| crystal | space group | system | functional | result |
|---|---|---|---|---|
| Sc4HfPd5 | P4/mmm | - | vdW-DF | electronic DOS in a window of about ±0.2 eV centered on the Fermi energy 0.764 states/eV per atom |
| Ba5O4 | I4/m | (101)-oriented surface, 9.3 Å thick layer | hybrid DFT (HSE06) | electronic DOS in a window of about ±0.2 eV centered on the Fermi energy 0.273 states/eV per atom |
| YRh2Zn4 | P4_2/mnm | (100)-oriented surface, 14.7 Å thick layer | SOGGA | electronic DOS in a window of about ±0.2 eV centered on the Fermi energy 0.384 states/eV per atom |
| AgAl | C2/m | (100) surface, 12.2 Å film | hybrid DFT (HSE06) | electronic DOS in a window of about ±0.2 eV centered on the Fermi energy 0.312 states/eV per atom |
| Zr2Sn | Pnma | (001)-oriented surface, 9.1 Å thick layer | DFT-PBEsol | electronic DOS in a window of about ±0.2 eV centered on the Fermi energy 1.121 states/eV per atom |
| Zr2VN2 | C2/m | (110)-oriented surface, 8.2 Å thick layer | r2SCAN+SOC | electronic DOS in a window of about ±0.2 eV centered on the Fermi energy 0.595 states/eV per atom |
| Y2TeSe | P4mm | (110)-oriented surface, 11.6 Å thick layer | DFT-PBEsol | electronic DOS in a window of about ±0.2 eV centered on the Fermi energy 0.616 states/eV per atom |
| IrAl3 | P4_2/mnm | (100)-oriented surface, 16.3 Å thick layer | r2SCAN+D3(BJ) | electronic DOS in a window of about ±0.2 eV centered on the Fermi energy 0.335 states/eV per atom |
| NiAu5 | - | thin (100)-oriented layer, approximately 13 Å in thickness, {100}-oriented in the parent tetragonal frame, copper in place of the outermost gold | HSEsol+SOC | electronic DOS in a window of about ±0.2 eV centered on the Fermi energy 0.333 states/eV per atom |
| Fe3Al5 | P4/mmm | - | r2SCAN+SOC | electronic DOS in a window of about ±0.2 eV centered on the Fermi energy 0.531 states/eV per atom |
| Sr2AgAl | P2_1/m | (010)-oriented surface, 7.0 Å thick layer | vdW-DF3-opt2 | electronic DOS in a window of about ±0.2 eV centered on the Fermi energy 0.734 states/eV per atom |
| MnFeGe | Pmmn | (010)-oriented surface, 7.5 Å thick layer | mBEEF | electronic DOS in a window of about ±0.2 eV centered on the Fermi energy 0.729 states/eV per atom; spin polarization near the Fermi level -45.23 %; maximum atom-resolved spin moment 4.027 Bohr magnetons |